DFT results

r2SCAN+U gives triclinic Ba2MnF7 [P-1, triclinic] a D_calc of 4.85 g cm⁻³ and an energy relative to competing phases of 1 meV atom⁻¹.
r²SCAN gives tetragonal Ta3Mn3C [P4/mmm, tetragonal] a D_calc of 12.75 g cm⁻³, an energy relative to competing phases of 142 meV atom⁻¹, a cohesive energy Ec of 6.08 eV/atom and a density of states at the Fermi energy of 0.50 per eV per atom.
r²SCAN gives trigonal BaSr2O3 [P-3m1, trigonal] a D_calc of 5.40 g cm⁻³, an energy relative to competing phases of 20 meV atom⁻¹ and a cohesive energy Ec of 5.24 eV/atom.
In experiments on NiS (P63/mmc), the density is 5.5 g/cm³ (NiAs type). In experiments on NiS (millerite, R3m), the cohesive energy is 4.12 eV per atom. r2SCAN+rVV10 gives α-nickel(II) sulfide [P6_3/mmc, hexagonal] a D_calc of 5.43 g cm⁻³, an energy relative to competing phases of -26 meV atom⁻¹ and a cohesive energy Ec of 4.50 eV/atom.